| Compound | System | Theory | Remark | Mean BEC of Sr [e] | Mean BEC of Hf [e] | Mean BEC of Zr [e] | Mean BEC of O [e] |
|---|---|---|---|---|---|---|---|
| tetragonal (P42/nmc) Hf0.5Zr0.5O2 with Sr on 3.12% of the cation sites, compensating vacancies on 1.56% of the O sites and uncompensated vacancies on 3.12% of the O sites | stress-free, one quasi-random Zr16Hf15SrO61 cell | r2SCAN+rVV10 | the tetragonal cell is distorted, and is tetragonal only on average | 2.60 | 5.34 | 5.09 | -2.69 |